Simulation summary

Al5Cu4Ag (space group No. 12) was studied in PET-OMat-S (machine-learned potential), where its volume equals 14.8 Å³/atom.
ordered TaW0.5Mo0.5C2 (space group No. 38) (ε_biax = +1.5% in the (010) plane) was studied in GGA-PBEsol, where its volume equals 11.0 Å³/atom.